Calculations on P21/c Sr2B2O5(001) on Pm-3m KMgF3(110) with r2SCAN+rVV10 yield a work of separation of 1.24 J/m², a shortest distance across of 2.02 Å and an interface dipole of -1.82 eV. Calculations on LaRh(010) [Cmcm] covered by Li(110) [Im-3m] with r2SCAN+rVV10 yield a work of separation of 1.08 J/m², a shortest distance across of 2.82 Å and a contact potential of 0.466 eV. Calculations on Y3GaO6(110) [Cmc21] covered by AgAlSe2(101) [I-42d] with r2SCAN+rVV10 yield a work of separation of 1.21 J/m², a shortest distance across of 1.78 Å and an interface dipole of 2.15 eV. With r2SCAN+rVV10, we obtain for Fd-3m C(100) on P21 HfZrO4(001) [ferroelectric hafnia (100)] a work of separation of 2.91 J/m², a shortest distance across of 1.43 Å and an interface dipole of 1.44 eV. Calculations on KNdS2(10-11) [R-3m] covered by SrCaSi(001) [Pnma], fit 2 with r2SCAN+rVV10 yield a work of separation of 0.688 J/m², a shortest distance across of 2.76 Å and an interface dipole of 0.150 eV. With r2SCAN+rVV10, we obtain for MoB(001) [I41/amd] covered by ThRh3(100) [Pm-3m] a work of separation of 4.81 J/m², a shortest distance across of 2.05 Å and a contact potential of 0.158 eV. Calculations on PtP2(110) [Pa-3] covered by Zr3AlN(001) [Cmcm] with r2SCAN+rVV10 (remark: this method failed a lab check: work of separation) yield a work of separation of 3.48 J/m². Calculations on Si3N4(10-10) [P63/m] covered by Tl(0001) [P63/mmc], fit 2 with r2SCAN+rVV10 (remark: this method failed a lab check: work of separation) yield a work of separation of 1.27 J/m². With r2SCAN+rVV10, we obtain for InSb(110) [F-43m] covered by Ta2Ni(211) [I4/mcm] (remark: this method failed a lab check: work of separation) a work of separation of 2.36 J/m². With r2SCAN+rVV10, we obtain for TiH2(101) [I4/mmm] covered by Sn(110) [I41/amd], fit 2 a work of separation of 1.22 J/m², a shortest distance across of 2.30 Å and a contact potential of 0.378 eV. Calculations on CaWO4(101) [I41/a] covered by ZnWO4(010) [P2/c] with r2SCAN+rVV10 yield a work of separation of 0.803 J/m², a shortest distance across of 2.05 Å and an interface dipole of 0.701 eV. Calculations on Ca2Ge(001) [Pnma] covered by RuAl2(001) [Fddd] with r2SCAN+rVV10 yield a work of separation of 1.82 J/m², a shortest distance across of 2.74 Å and an interface dipole of 1.88 eV. With r2SCAN+rVV10, we obtain for Pm-3m SrTiO3(100) on I-42m Cu2CdSnTe4(001) a work of separation of 0.614 J/m², a shortest distance across of 1.92 Å and an interface dipole of -1.90 eV. With r2SCAN+rVV10, we obtain for P-62m CaAgAs(0001) on Pbcn MgTe2O5(010) a work of separation of 1.03 J/m², a shortest distance across of 2.28 Å and an interface dipole of -1.23 eV. Calculations on GaAs(100) [F-43m] covered by CuAlO2(10-10) [P63/mmc] with r2SCAN+rVV10 yield a work of separation of 0.596 J/m², a shortest distance across of 2.03 Å and an interface dipole of -0.622 eV. Calculations on Cu2ZnSnS4(100) [I-4] covered by ZnGeAs2(100) [I-42d] with r2SCAN+rVV10 yield a work of separation of 1.76 J/m², a shortest distance across of 2.33 Å and an interface dipole of -0.197 eV. With r2SCAN+rVV10, we obtain for R-3c GaF3(10-14) on Pnma Sr3SiO(100) a work of separation of 2.39 J/m², a shortest distance across of 2.25 Å and an interface dipole of 3.94 eV. Calculations on Cu(111) [Fm-3m] covered by Cd(0001) [P63/mmc], fit 3 with r2SCAN+rVV10 yield a work of separation of 2.02 J/m², a shortest distance across of 2.55 Å and a contact potential of -0.931 eV. With r2SCAN+rVV10, we obtain for Cu(110) [Fm-3m] covered by Nb5N6(10-10) [P63/mcm], fit 4 a work of separation of 3.03 J/m², a shortest distance across of 1.97 Å and a contact potential of -0.943 eV. With r2SCAN+rVV10, we obtain for Sr3BiN(100) [Pm-3m] covered by SrZnF4(001) [I41/a] a work of separation of 1.29 J/m², a shortest distance across of 1.84 Å and an interface dipole of 0.267 eV. Calculations on CaTiO3(010) [Pnma] covered by Pt(100) [Fm-3m] with r2SCAN+rVV10 (remark: this method failed a lab check: work of separation) yield a work of separation of 1.70 J/m². With r2SCAN+rVV10, we obtain for the Ta2C(01−11)–Sr(001) interface a work of separation of 1.58 J/m², a work of adhesion (at most twice the metal's surface energy) of 0.837 J/m², a contact angle of 0 degrees and a spacing of 2.67 Å. With r2SCAN+rVV10, we obtain for I-42d AgGaTe2(110) on Pnma BiCuS2(100) a work of separation of 0.409 J/m², a shortest distance across of 2.26 Å and an interface dipole of 0.396 eV. With r2SCAN+rVV10, we obtain for YSF(10-10) [P63/mmc] covered by Ga2AsP(100) [P-4m2] [zincblende (110)] a work of separation of 0.777 J/m², a shortest distance across of 2.29 Å and an interface dipole of -0.00654 eV. With r2SCAN+rVV10, we obtain for NbN(100) [Fm-3m] covered by Sn(101) [I41/amd], fit 2 a work of separation of 1.25 J/m², a shortest distance across of 2.94 Å and a contact potential of 1.22 eV. Calculations on ZnTe(110) [F-43m] covered by LiCoO2(10-14) [R-3m] with r2SCAN+rVV10 yield a work of separation of 0.352 J/m², a shortest distance across of 2.00 Å and an interface dipole of -0.401 eV. Calculations on ZnTiO3(0001) [R-3] covered by Cu(111) [Fm-3m] with r2SCAN+rVV10 (remark: this method failed a lab check: work of separation) yield a work of separation of 1.09 J/m². Calculations on Ir(111) [Fm-3m] covered by Pm(0001) [P63/mmc] with r2SCAN+rVV10 yield a work of separation of 4.49 J/m², a shortest distance across of 2.60 Å and a contact potential of -2.33 eV. Calculations on Fm-3m ThN(111) on R-3m Sr2NBr(0001), fit 3 with r2SCAN+rVV10 (remark: this method failed a lab check: work of separation) yield a work of separation of 0.944 J/m². Calculations on FeAl6(001) [Cmcm] covered by Pt3Ge2(001) [Pnma] with r2SCAN+rVV10 yield a work of separation of 3.36 J/m², a shortest distance across of 2.40 Å and a contact potential of 0.857 eV. Calculations on Cs2P3(001) [Fmmm] covered by Cu3Al(100) [Pmmn] with r2SCAN+rVV10 (remark: this method failed a lab check: work of separation) yield a work of separation of 0.415 J/m². Calculations on Sc2Si2O7(010) [C2/m] covered by Ag(110) [Fm-3m] with r2SCAN+rVV10 (remark: this method failed a lab check: work of separation) yield a work of separation of 0.830 J/m².